Simulation summary

tetragonal tungsten(VI) oxide in P4/nmm, #129, point defect Nb_W, with 12.5% niobium | r2SCAN | length of lattice vector a 5.352 Å | average of the 6 shortest interatomic distances from the doping site 1.984 Å | volume change per atom 1.178 %
Al2Ga2PAs3 in Amm2 | PBEsol | cell volume per atom 22.2 Å³ per atom